Computed values

Within PBEsol on HSE06 geometries, N on O's site next to a vacancy of Al in alpha-Al2O3 [R-3c] (charge -3, spin 1/2, about C1 symmetry, nucleus: Al with 1 N at 1.83 Å and 5 O at 1.86 to 1.99 Å, 1.83 Å from the atom with the most spin) (remark: the isotropic part lacks core polarization) is found to have an isotropic ²⁷Al hyperfine coupling a of -31.7 MHz and an axial ²⁷Al hyperfine coupling b (A∥ = a + 2b) of 1.70 MHz.
N on Al's site in wurtzite AlN [P63mc] (charge +1, spin 1/2, about Cs symmetry, nucleus: Al with 4 N at 1.86 to 1.98 Å, 2.85 Å from the atom with the most spin, mean of 2 alike) was studied in r²SCAN on HSE06 geometries (remark: the isotropic part lacks core polarization), where its isotropic ²⁷Al hyperfine coupling a equals 6.49 MHz and its axial ²⁷Al hyperfine coupling b (A∥ = a + 2b) equals 1.47 MHz.